[DFT-r2SCAN] Ni₂Co₃Fe (space group P3m1, No. 156), (112̄0) face, 4.9 Å thin film: work function = 4.36 eV
[r2SCAN+rVV10] SnPb5O8 (space group P-1): density = 8.596 g/cm³, mean distance to the nearest neighbour = 2.133 Å, lattice constant a = 5.181 Å, lattice constant b = 5.803 Å, lattice constant c = 8.318 Å, mean distance from Sn to its 3 nearest neighbours = 2.062 Å
[DFT-PBEsol] γ-Nb4N3 (space group I4/mmm), Ag substituting for Nb (5-fold site), 1 in 20: substitution energy = 3.55 eV
[RPA@r2SCAN] SnRu₄Ti₂Ge (space group P4/mmm, No. 123): energy of mixing from TiRu2Ge and TiRu2Sn in the Fm-3m structure = 11.73 meV/atom
[DFT-HSE06] Cu₄Au (space group Immm, No. 71), V(Cu)[0] center (next to 1 Au and 11 Cu), 35-site supercell: density of states within about 0.4 eV of the Fermi level = 0.230 states/eV per atom
[DFT-PBEsol] Gd2Ge2O7 (space group C2/m), (110) surface, 5.5 Å film: surface energy = 1.00 J/m²
[vdW-DF-cx] RhNbO4 (space group P2/c), (001) surface, 7.7 Å film: work function = 5.64 eV
[DFT-PBEsol] LiLaGe2 (space group Pnma), neutral Li vacancy, 32-atom cell: density of states within about 0.4 eV of the Fermi level = 0.288 states/eV per atom